First-principles data

| formula | space group | case | method | result |
|---|---|---|---|---|
| Sr2Pd4In3Sn | P-4m2 | - | r²SCAN | partial DOS of Sr 4d states at E_F per eV and Sr atom 0.41; partial DOS of Pd 4d states at E_F per eV and Pd atom 0.20; partial DOS of In 5s states at E_F per eV and In atom 0.082; partial DOS of In 5p states at E_F per eV and In atom 0.52; partial DOS of Sn 5s states at E_F per eV and Sn atom 0.039; partial DOS of Sn 5p states at E_F per eV and Sn atom 0.58 |
| Ir2HfSi | Cmcm | 193Ir Mössbauer parameters | r²SCAN | isomer shift at Ir nuclei with respect to a metallic Ir absorber 0.23 mm/s |
| In2NpCl6 | P4_2/mnm | - | HSE | theoretical bandgap 1.81 eV |
| Ti3MnRu2Al3 | P-62m | - | r²SCAN | cell volume per atom 14.6 Å³/atom |
| Ni5In3Sn2 | Cmcm | 119Sn Mössbauer spectrum | r²SCAN | average Mössbauer isomer shift (IS) referenced to CaSnO3 or SnO2 1.58 mm/s |
| RbCaH2F | P4/mmm | - | r2SCAN shifted to the HSE06 gap | absorption threshold for vertical transitions at α = 1 μm⁻¹ 4.27 eV; theoretical excess of the optical onset over the energy gap 0.03 eV; absorption threshold for vertical transitions at α = 10 μm⁻¹ 5.74 eV; α_direct at λ = 589 nm 0.00 per μm; maximum theoretical PV efficiency for a 0.5-micrometer-thick absorber (direct absorption only) 0.0 % |
| CrSn3(PO4)6 | R3 | - | r²SCAN | bulk/shear modulus ratio 1.62; speed of longitudinal sound waves 5.57 km/s; transverse speed of sound 3.24 km/s; mean sound velocity v_m 3.60 km/s; Debye temperature θ_D 452 K; minimum lattice thermal conductivity 1.2 W/m·K |
| C18H14CuN8O8S2 | P-1 | - | r2SCAN+rVV10 shifted to the HSE06 gap | long-wavelength refractive index 1.83; high-frequency relative permittivity 3.34; 589 nm refractive index 1.89; birefringence Δn at long wavelengths 0.352; birefringence at 589 nm 0.388; Abbe number 16 |
| La12Ni6Sn | Im-3 | - | r²SCAN | tin 5s occupation number per atom 1.4; Sn 5s-band center vs. E_F (occupied states) -7.20 eV; tin 5p occupation number per atom 3.0; Sn 5p-band center vs. E_F (occupied states) -1.81 eV |
| Ca2RhIn8 | P4/mmm | - | r²SCAN | bulk modulus K 55 GPa |
| Rb2PdF6 | P6_3mc | - | r²SCAN | m_e* 9.00 m0 |
| C13H9N3O4Se | P-1 | - | r2SCAN+rVV10 | distance to the convex hull 359 meV atom⁻¹; cohesion energy 5.11 eV/atom; ρ_calc 1.91 g/cm3 |
| YMo3B7 | Pnma | - | r²SCAN | absorption cross section per unit volume of a small sphere in water from 400 to 700 nm 12 μm²/μm³; absorption cross section per unit volume of a small sphere in water from 700 to 1350 nm 4.3 μm²/μm³ |
| Cs2LiHSe | Amm2 | - | r2SCAN+rVV10 | ΔE_f -0.92 eV/atom |
| RbPb3Cl7 | C2/m | - | r2SCAN+SOC | spin-splitting energy ΔE (VB) 0.00 meV; α (VB spin splitting) 0.00 eV Å; magnitude of the conduction-band spin splitting 0.00 meV; CB spin-splitting coefficient α 0.00 eV Å |
| Ni5Cu2SiB2 | P4/mbm | - | r²SCAN | reflectivity at 450 nm 46 %; reflectivity at 550 nm 54 %; reflectivity at 633 nm 64 %; reflectivity at 650 nm 65 % |